Simulation summary

Crystal  Space group  Case  Functional  Remark  Result
interstitial O in amorphous In-Ga-O with an In/Ga atomic ratio of 1/5  -  at a site where it rests at charge 0 as a peroxide ion, with O bonded to Ga at 2.00 Å, Ga at 2.02 Å, and O bonded to Ga at 1.86 Å, In at 2.52 Å  HSE06 hybrid DFT  a learned potential made the glass; not checked against measurements, and a related check on crystals missed; a single hole may be bound too weakly; one site in one model; includes a lasting rearrangement of the glass  (1−/2−) thermodynamic transition level above the valence band edge 1.35 eV
amorphous Ta2O5 bearing 4.7 OH groups per square nanometer  -  surface O atom (bonded to 2 Ta, and to Ti of the adsorbate; 2.9 Å below the adsorbate-free surface's top heavy atom) beside the adsorbed product of the step O-Ti(NMe2)3* + H2O → O-Ti(NMe2)2(OH)* + HNMe2 (earlier: Ti(NMe2)4 binds at O-H and loses NMe2 as HNMe2), coverage 0.79 per nm²  r2SCAN+rVV10  one small patch, and a learned potential made the glass; the surface is metastable, as it has a lower form; the product may have lower forms  shortest O-Ta bond distance 2.01 angstrom; length of the longest oxygen–tantalum bond 2.06 angstrom; bond length between surface O and adsorbate Ti 2.04 angstrom
ferroelectric LiTaO3  R3c  vanadium (V, which isn't a vacancy) on Ta's site  r2SCAN meta-GGA  -  no. of unpaired electrons for defect charge -3 3; μ_V in the PAW sphere at defect charge state q = +3 -0.03 Bohr magnetons; μ_V in the PAW sphere at defect charge state q = -1 0.95 Bohr magnetons; μ_V in the PAW sphere at defect charge state q = -2 1.77 Bohr magnetons; μ_V in the PAW sphere at defect charge state q = -3 2.31 Bohr magnetons
reaction Ta((CH3)3CN)(N(CH3)2)3(NH2)* → Ta((CH3)3CN)(N(CH3)2)2(NH2)* + N(CH3)2* on N-terminated ε-TaN(10-11)  -  -  r2SCAN+rVV10//rev-vdW-DF2  this method puts whole depositions too far uphill  energy of reaction with all species adsorbed separately -2.04 eV
clean bixbyite In2O3(111) surface  -  etch step *OH + *OH → *O + H2O(g) (H2O forming from OH and a neighbouring OH; once the site has reacted with 2 HBr), 1.78 nm² cell  r2SCAN+rVV10  not checked against measurements; the initial surface may have a lower form; the product is barely a minimum  reverse barrier height measured from the adsorbed product state 0.00 eV
zinc blende Al0.75Sc0.25N with As on 8.33% of the anion sites  -  stress-free, one quasi-random Al36Sc12N44As4 cell  DFT-LDA  the same calculation in HSE06 missed its lab check  computed band gap (counting any defect levels) 1.53 eV
HfZrO4  Pc  Mg on Hf's site next to a vacancy of O, polar orthorhombic phase, Hf and Zr in alternate (001) planes, charge -1, spin 1/2, on the O site with 2 Hf and 1 Zr at a mean 2.11 Å, about C1 symmetry, nucleus: Zr with 6 O at 2.02 to 2.23 Å, with the most spin  PBEsol on HSE06 geometries  -  quadrupolar coupling constant of ⁹¹Zr -59.4 MHz; site spin magnetisation (Voronoi-cell integration) 0.270 electrons
pristine (111) facet of Rh  -  ordered monolayer of the carboxylic acid C5H10O2 (R-COOH → RCOO* + ½ H2, R = butyl), 4.6 molecules per nm², 2 per cell  optB88-vdW on rev-vdW-DF2 geometries  not checked against measurements; noisy by about 0.05 eV  work function Φ of the uncoated substrate 5.46 eV
reaction Ru(MeCp)2* → Ru(cyclo[C(CH2)CHCHCHCH])(MeCp)* + H* on Ru(0001) precovered with 1.3 (MeCp) per nm²  -  1.59 nm² cell  harmonic transition-state theory on RPBE//rev-vdW-DF2  may be too fast, as any rise to the separated fragments isn't counted; the reactant is unbound in this method, so this means little  log10(kf/s⁻¹) at 200 °C 6.1; log10(kf/s⁻¹) at 300 °C 7.4; log10(kf/s⁻¹) at 400 °C 8.3
lone Ta adatom on stepped Pd(111) at the B step (triangular microfacet)  -  -  DFT (PBEsol)  the same calculation in r2SCAN+rVV10 missed its lab check on metal adatoms; the adatom is metastable, as it's lower once it enters or rearranges the surface; the program warned about an electronic state  Ead at the lower side of the step edge (isolated-atom reference, negative = stable) -9.710 eV
partially Cl-substituted H–Si(111), one H per top Si atom before 5.2 H→Cl exchanges per nm²  -  one impact of a neutral 50 eV Ar atom, incident along the normal, aimed at a point 0.1 Å from the highest Si atom, on a line that passes 0.10 Å from H 1.5 Å above the top and 0.10 Å from Si at the top, slab at 0 K  RPBE on r2SCAN geometries  not checked against measurements; one trajectory, not a mean  net impact-induced energy change after slab relaxation, counting departed species at rest and taking the unimpacted slab plus free projectile as zero 9.03 eV
Hf0.5Zr0.5O2:Y,Mo (12.5 and 6.25 cat%, respectively) in the monoclinic P21/c phase  -  stress-free, one quasi-random Hf13Zr13Y4Mo2O64 cell  DFT-LDA  -  mean strain-clamped static permittivity, electronic plus ionic 19.9; smallest eigenvalue of the static εr tensor at zero strain change 15.9; intermediate principal static dielectric constant at constant strain 20.9; largest principal static dielectric constant at fixed strain 22.9